{"compound": "Mg replacing Zn at the 180° (21-30) DW in wurtzite-phase ZnO", "system": "IDB* wall with one kink per 2.5 unit cells, moving by kink propagation, q = 0, wall area per defect 89 Å²", "method": "HSE06 on r2SCAN+rVV10 geometries", "remark": "not checked against measurements", "defect binding energy at the domain wall, where positive values favour binding [eV]": 0.014, "abs(E_domain 1 − E_domain 2) of the defect [eV]": 0.000}